Boltzmann equation in r2SCAN run on AgCd2GaS4 (space group Pmn21) finished: relative coherence contribution to the lattice thermal conductivity at room temperature (BTE, r2SCAN) = 5.19 %, highest-to-lowest directional ratio of lattice thermal conductivity κ_l at room temperature obtained by solving the BTE with r2SCAN force constants = 1.15, smallest principal value of the lattice thermal conductivity tensor at room temperature from the Boltzmann transport equation with r²SCAN = 1.84 W/(m·K), average phonon linewidth-to-frequency ratio at room temperature from the Boltzmann transport equation with r2SCAN = 2.21 %, r2SCAN BTE lattice thermal conductivity at room temperature, averaged over x, y and z = 1.98 W/(m·K)